When F on O's site next to interstitial H in theta-Al2O3 [C2/m] (charge +1, spin 1/2, on the O site with 3 Al at a mean 1.83 Å, about C1 symmetry, nucleus: O with 4 Al at 1.82 to 2.02 Å, 2.3 Å from the atom with the most spin) is calculated with r2SCAN on HSE06 geometries (remark: this charge is never the stable one; in a test radical the isotropic part was over 25% off the all-electron value), the isotropic ¹⁷O hyperfine coupling a is -17.6 MHz and the axial ¹⁷O hyperfine coupling b (A∥ = a + 2b) is -4.07 MHz.
When C on the O site paired with Ta on the Hf site in m-HfO2 (charge 0, spin 1/2, on the O site with 4 Hf at a mean 2.20 Å, about C1 symmetry, nucleus: O with 3 Hf at 2.04 to 2.15 Å, 2.9 Å from the atom with the most spin) is calculated with HSE06 (remark: this charge is never the stable one), the isotropic ¹⁷O hyperfine coupling a is -8.65 MHz, the axial ¹⁷O hyperfine coupling b (A∥ = a + 2b) is -4.17 MHz, the quadrupole coupling eQVzz/h of ¹⁷O is -0.69 MHz, the field-gradient asymmetry η is 0.48, the net spin on the atom (in its Voronoi cell) is 0.028 electrons and the net s spin on the atom (in its PAW sphere) is 0.001 electrons.